Computed values

- ZnB2ZrO6 (space group R-3, #148): HSE06@PBE theoretical bandgap energy 6.23 eV